r2SCAN predicts that the NbCrC(1 0 0) surface (space group P4/nmm) (film thickness 4.6 Å) (remark: doubtful) has a work function of 3.9 eV.
PBE0@PBE gives the (11-20) surface of Ge3SSeTe (space group P3m1) (5.9 Å film) an electron affinity of 3.7 eV.
PBE gives the zinc-blende AlP(1 1 0) surface (space group F-43m) (film thickness 3.9 Å) an electron affinity of 3.7 eV.
PBEsol gives vanadium on the Ti site in TiPN3 (space group Amm2) (site fraction 1/6) a net spin moment of the cell of 1 μB and a largest spin moment on one atom of 0.624 μB.
PBEsol predicts that the MnP-type NiSi(0 0 1) surface (film thickness 5.6 Å) has a work function of 4.4 eV. In the lab, NiSi (Pnma) shows a work function of 4.84 eV (approximate value).
r2SCAN predicts that the cubic Mg2Sn(1 1 0) surface (film thickness 11.9 Å) has an electron affinity of 3.7 eV.
PBE predicts that Mg substituting for V in a sheet of VCl3 (25% Mg) (remark: doubtful) has a density of states within about 0.4 eV of the Fermi level of 0.657 states/eV per atom and a spin polarisation near the Fermi level of 100 %.
Stillinger-Weber (force field) gives ordered HgSe0.75S0.25 (space group P-43m) a shear modulus (Hill average) of 19.98 GPa, a Young's modulus (Hill average) of 53.49 GPa, an energy of mixing from HgSe and HgS in the F-43m structure of 2.589 meV/atom, a Poisson's ratio (Hill average) of 0.339, a longitudinal speed of sound in a polycrystal of 3.174 km/s and a transverse speed of sound in a polycrystal of 1.568 km/s.
PBE gives the LaMnAs(1 0 0) surface (space group P4/nmm) (film thickness 8.0 Å) a net moment of 0.6 μB/atom.
LDA+SOC predicts that a two-dimensional structure of HfSeTe (space group P3m1) (thickness of 3 layers) has a density of states within about 0.2 eV of the Fermi level of 0.252 states/eV per atom.
PBEsol predicts that Sn on the In site (Sn_In) in ordered InGa0.5Al0.5O3 (space group P-6m2) (site fraction 1/6) has a calculated widest gap near the Fermi level of 1.542 eV and a calculated gap between filled and empty levels of 0.000 eV.
revPBE predicts that Ba on the Ca site (Ba_Ca) in CaMnF4 (space group I4/mcm) (site fraction 1/4) (remark: doubtful: it includes the strain energy of another functional's geometry) has a substitution energy of 0.3 eV.
PET-OMAD-S (machine-learned potential) predicts that the (101) surface of β-Hg (space group I4/mmm) (12.5 Å film) (remark: doubtful) has a surface energy of 0.3 J/m2.
PBE gives the L12 Pd3Fe(1 1 1) surface (space group Pm-3m) (film thickness 11.2 Å) (remark: doubtful) a net moment of 1.0 μB/atom.
vdW-DF2 gives a sheet of HfZr3S12 a calculated band gap of 1.2 eV.
HSEsol gives a neutral La monovacancy (V_La) in La2O2Se (space group P-3m1) (30-atom simulation cell) (remark: doubtful: the moment doesn't fit the electron count, so bands are partly filled on this k-mesh) a calculated widest gap near the Fermi level of 2.440 eV, a calculated gap between filled and empty levels of 0.000 eV, a net spin moment of the cell of 2 μB and a largest spin moment on one atom of 0.373 μB.
LAK gives a two-dimensional structure of GeBiSbTe4 (space group R3m) (layer number N = 1) a calculated band gap of 0.8 eV. In experiments on bulk GeBiSbTe4 (trigonal, R-3m), the band gap is 0.2 eV.
PBEsol predicts that the Cs2TiCl4Br2(1 1 0) surface (space group Imm2) (film thickness 12.0 Å) has an ionization energy of 6.1 eV.
PBE predicts that the t-Te(0001) surface (film thickness 7.9 Å) (remark: doubtful: it includes the strain energy of another functional's geometry) has a surface energy of 0.6 J/m2.
rigid-ion Morse (force field) gives the ZrGeO4(0 1 0) surface (space group Cmmm) (film thickness 10.0 Å) a surface energy of 2.2 J/m2.
LDA gives a two-dimensional structure of CrMnP2S6 (space group C2) (thickness of 2 layers) a work function of 4.5 eV.
r2SCAN predicts that a neutral N monovacancy (V_N) (next to 1 Al, 1 Ga and 2 Sc) in Sc2GaAl3N6 (space group Cm) (36-atom simulation cell) has a net spin moment of the cell of 1 μB and a largest spin moment on one atom of 0.132 μB.
PBE predicts that a neutral Si monovacancy (V_Si) in B20 CoSi (32-atom host supercell, Co-rich regime) has a defect formation energy of 1.3 eV.
PBEsol gives the (0001) surface of α-quartz GeO2 (space group P3221) (9.5 Å film) a mean distance to the nearest neighbour of 1.744 Å, a distance between the film's outermost nuclei of 7.099 Å and a shortest distance between two atoms of 1.736 Å.